Simulation summary

Within r²SCAN+rVV10, the reaction NH3(g) → NH2* + H* (dissociative adsorption; NH2 goes to the Ga atom and H to the N atom) at two bonded surface atoms (bare Ga and bare N) on clean GaN(10-10) under +1.5% biaxial strain (lateral cell area of 1.35 nm²) is found to have a new N-Ga bond length in the product of 1.86 angstrom and a new H-N bond length in the product of 1.02 angstrom.